Calculated properties

## AuAgTa6 (space group Pm-3)
LDA results
density of states within about 0.2 eV of the Fermi level: 1.516 states/eV per atom

## Sr4Sb2S (space group I4/mmm)
PBEsol results
mean electron mass: 0.28 electron masses